Calculated properties

Q: What does Boltzmann equation in the hybrid HSE06 give for CuPt-ordered GaAlAs2 (temperature: 100)?
A: The mean phonon thermal conductivity at 100 K from Boltzmann transport with the HSE06 hybrid functional is 197.11 W m-1 K-1, the smallest principal value of the HSE06 BTE lattice thermal conductivity tensor at 100 K is 178.80 W m-1 K-1, the κL anisotropy (max/min) at 100 K from the HSE06 phonon BTE is 1.15 and the average phonon linewidth-to-frequency ratio at 100 K from the Boltzmann transport equation with HSE06 is 0.07 %.